First-principles data

BSE on r²SCAN run on MgB7 [#74] finished: B K-edge XLD = 1.70 Mb
rev-vdW-DF2 run on In2Sn [#164] finished: magnetization M = 0.0 μ_B/atom
r²SCAN run on CsTaMoReTe3 [P21/m] finished: electrical resistivity at 300 K = 204 micro-ohm cm
Boltzmann equation in r²SCAN+rVV10, with In's mass set to 69.7 run on InGa2N3 [#36], temperature: 300, mass of: In, mass: 69.7 finished: wave-like tunneling fraction of the lattice thermal conductivity at 300 K from the Boltzmann transport equation in r2SCAN with the mass of one element altered = 0.35 %, relative weight of four-phonon processes in the scattering of heat-conducting phonons at 300 K after changing the mass of one atomic species (r2SCAN Boltzmann transport) = 4.6 %, mean free path Λ50 at which the normalized cumulative κ_lat reaches 0.5 (r²SCAN BTE, one element's mass modified, T = 300 K) = 332.3 nm, lattice thermal conductivity along the a axis at 300 K from the Boltzmann transport equation in r2SCAN with the atomic mass of one element changed = 102.81 W/(m K), κL along b at 300 K (r2SCAN, phonon BTE, modified mass for one element) = 110.37 W/(m K), lattice thermal conductivity along the c axis at 300 K (BTE, r2SCAN, one element's mass modified) = 105.85 W/(m K)